Computed values

ordered Sc₀.₂In₀.₄Al₀.₂Ga₀.₂N (Cm) | HSE06 | calculated Eg: 2.45 eV